{"formula": "NpSe2S", "sg": "P21/m", "xc": "r²SCAN+rVV10 shifted to the HSE06 gap", "refractive index at 589 nm for light polarized nearly perpendicular to the ab plane": 3.09, "nb(589 nm)": 3.36, "refractive index at 589 nm for light polarized at 8° to a": 3.52}
{"formula": "Sb2CNH3F14", "sg": "P2_1/m, no. 11", "xc": "r²SCAN+rVV10 shifted to the HSE06 gap", "refractive index at 589 nm normal to the ab plane": 1.43, "refractive index along the a axis at 589 nm": 1.43, "nb(589 nm)": 1.44}
{"formula": "Fr4PdSi2O7", "sg": "P-1", "xc": "r²SCAN shifted to the HSE06 gap", "n (λ = 589 nm, E at 30° to c)": 1.71, "refractive index at 589 nm for light polarized at 20° to a": 1.72, "refractive index at 589 nm in a direction 54° from the b axis": 1.83}
{"formula": "Cl2F2NaTi", "sg": "C2/c, no. 15", "xc": "r²SCAN+U shifted to the HSE06 gap", "refractive index at 589 nm for light polarized at 12° to a": 1.63, "nb(589 nm)": 1.68, "n (λ = 589 nm, E at 10° to c)": 1.70}
{"formula": "thortveitite-type scandium disilicate", "xc": "r²SCAN shifted to the HSE06 gap", "refractive index along the c axis at 589 nm": 1.74, "nb(589 nm)": 1.79, "index of refraction for 589 nm light polarized perpendicular to the bc-plane": 1.80, "experimental value": "refractive index 1.803 (at 589 nm, greatest principal value), refractive index 1.754 (at 589 nm, least principal value)"}
{"formula": "Cd2(C4O4)(OH)2", "sg": "Pbca, no. 61", "xc": "r²SCAN+rVV10 shifted to the HSE06 gap", "refractive index along the a axis at 589 nm": 1.94, "nb(589 nm)": 2.03, "refractive index along the c axis at 589 nm": 1.76}
{"formula": "Al2SiSe", "sg": "I-42d", "xc": "r²SCAN shifted to the HSE06 gap", "refractive index at 589 nm (E ⊥ c)": 3.33, "refractive index along the c axis at 589 nm": 3.43}
{"formula": "Cs3Mo2O8Rb", "sg": "P-3m1, no. 164", "xc": "r²SCAN shifted to the HSE06 gap", "refractive index at 589 nm (E ⊥ c)": 1.76, "refractive index along the c axis at 589 nm": 1.79}
{"formula": "Cd3Sb3Tl2", "sg": "C2/m, no. 12", "xc": "r²SCAN shifted to the HSE06 gap with spin–orbit coupling", "nb(589 nm)": 4.54, "n (λ = 589 nm, E at 13° to c)": 4.64, "refractive index at 589 nm for light polarized at 36° to a": 4.82}
{"formula": "AlO(OH)", "sg": "Pmn21", "xc": "r²SCAN shifted to the HSE06 gap", "refractive index along the a axis at 589 nm": 1.68, "nb(589 nm)": 1.73, "refractive index along the c axis at 589 nm": 1.70, "experimental value": "AlO(OH) (boehmite, Cmcm): refractive index 1.624 (at 589.6 nm), refractive index 1.65 (at 589 nm, single listed value)"}
{"formula": "CaHgO2", "sg": "R-3m, no. 166", "xc": "r²SCAN shifted to the HSE06 gap", "refractive index at 589 nm (E ⊥ c)": 1.93, "refractive index along the c axis at 589 nm": 2.30}
{"formula": "InS4Sr2", "sg": "P-1, no. 2", "xc": "r²SCAN+rVV10 shifted to the HSE06 gap", "refractive index at 589 nm in a direction 27° from the b axis": 2.28, "refractive index at 589 nm for light polarized at 27° to a": 2.33, "n (λ = 589 nm, E at 27° to c)": 2.34}
{"formula": "CoGaAlS4", "sg": "P4122", "xc": "r²SCAN shifted to the HSE06 gap", "refractive index at 589 nm (E ⊥ c)": 2.78, "refractive index along the c axis at 589 nm": 2.99}
{"formula": "C18H28N2O2", "sg": "P-1, no. 2", "xc": "r²SCAN+rVV10 shifted to the HSE06 gap", "n (λ = 589 nm, E at 43° to c)": 1.59, "refractive index at 589 nm in a direction 37° from the b axis": 1.77, "refractive index at 589 nm for light polarized at 36° to a": 1.79}
{"formula": "NaO2Ta", "sg": "P6_3/mmc, no. 194", "xc": "r²SCAN shifted to the HSE06 gap", "refractive index at 589 nm (E ⊥ c)": 3.19, "refractive index along the c axis at 589 nm": 2.06}
{"formula": "Na8CmO6", "sg": "P-1, no. 2", "xc": "r²SCAN shifted to the HSE06 gap", "n (λ = 589 nm, E at 33° to c)": 1.25, "refractive index at 589 nm for light polarized at 59° to a": 1.50, "refractive index at 589 nm in a direction 45° from the b axis": 1.62}
{"formula": "KNaMg2Si4O10F2", "sg": "C2/m", "xc": "r²SCAN shifted to the HSE06 gap", "nb(589 nm)": 1.53, "refractive index at 589 nm for light polarized at 5° to a": 1.53, "refractive index at 589 nm for light polarized nearly perpendicular to the ab plane": 1.54}
{"formula": "Ba4CeS6", "sg": "R-3c, no. 167", "xc": "r²SCAN+rVV10 shifted to the HSE06 gap", "refractive index at 589 nm (E ⊥ c)": 2.42, "refractive index along the c axis at 589 nm": 2.44}
{"formula": "RbZn4As3", "sg": "R-3m", "xc": "r²SCAN shifted to the HSE06 gap", "refractive index at 589 nm (E ⊥ c)": 3.87, "refractive index along the c axis at 589 nm": 3.76}
{"formula": "FeInF6", "sg": "R-3", "xc": "r²SCAN+U shifted to the HSE06 gap", "refractive index at 589 nm (E ⊥ c)": 1.53, "refractive index along the c axis at 589 nm": 1.54}
{"formula": "nickelboussingaultite ((NH4)2Ni(SO4)2·6H2O)", "xc": "r²SCAN+U+rVV10 shifted to the HSE06 gap", "refractive index at 589 nm for light polarized at 8° to a": 1.53, "nb(589 nm)": 1.54, "refractive index at 589 nm for light polarized nearly perpendicular to the ab plane": 1.54, "experimental value": "refractive index 1.5007 (monoclinic, at 589 nm)"}
{"formula": "Bi2CsKPt", "sg": "Pmma, no. 51", "xc": "r²SCAN+rVV10 shifted to the HSE06 gap", "refractive index along the a axis at 589 nm": 3.19, "nb(589 nm)": 2.48, "refractive index along the c axis at 589 nm": 2.55}
{"formula": "FeClO2", "sg": "P2/c", "xc": "r²SCAN+U shifted to the HSE06 gap", "refractive index at 589 nm for light polarized nearly perpendicular to the ab plane": 2.38, "nb(589 nm)": 2.45, "refractive index at 589 nm for light polarized at 8° to a": 3.69}
{"formula": "Cl6KPbSc", "sg": "P-31c, no. 163", "xc": "r²SCAN+rVV10 shifted to the HSE06 gap", "refractive index at 589 nm (E ⊥ c)": 1.86, "refractive index along the c axis at 589 nm": 1.78}
{"formula": "LiO6U2", "sg": "Pnn2, no. 34", "xc": "r²SCAN+U shifted to the HSE06 gap", "refractive index along the a axis at 589 nm": 2.14, "nb(589 nm)": 2.22, "refractive index along the c axis at 589 nm": 2.20}
{"formula": "gallium(III) sulfide", "sg": "Cmc2_1, no. 36", "xc": "r²SCAN+rVV10 shifted to the HSE06 gap", "refractive index along the a axis at 589 nm": 2.73, "nb(589 nm)": 2.64, "refractive index along the c axis at 589 nm": 2.81}
{"formula": "MgSSeZn", "sg": "P3m1, no. 156", "xc": "r²SCAN shifted to the HSE06 gap", "refractive index at 589 nm (E ⊥ c)": 2.28, "refractive index along the c axis at 589 nm": 2.31}
{"formula": "BiInTe", "sg": "Pnma", "xc": "r²SCAN+rVV10 shifted to the HSE06 gap", "refractive index along the a axis at 589 nm": 5.26, "nb(589 nm)": 5.51, "refractive index along the c axis at 589 nm": 4.26}
{"formula": "B3BeNaO6", "sg": "Pna2_1, no. 33", "xc": "r²SCAN shifted to the HSE06 gap", "refractive index along the a axis at 589 nm": 1.52, "nb(589 nm)": 1.58, "refractive index along the c axis at 589 nm": 1.51}
{"formula": "K5O6Tc", "sg": "C2/m, no. 12", "xc": "r²SCAN shifted to the HSE06 gap", "nb(589 nm)": 2.20, "refractive index at 589 nm for light polarized at 16° to a": 2.21, "n (λ = 589 nm, E at 36° to c)": 2.24}
{"formula": "LaAgTiO4", "sg": "P4/nmm", "xc": "r²SCAN shifted to the HSE06 gap", "refractive index at 589 nm (E ⊥ c)": 2.25, "refractive index along the c axis at 589 nm": 2.33}
{"formula": "BiCuO3", "sg": "Pnma, no. 62", "xc": "r²SCAN shifted to the HSE06 gap", "refractive index along the a axis at 589 nm": 3.37, "nb(589 nm)": 3.30, "refractive index along the c axis at 589 nm": 2.72}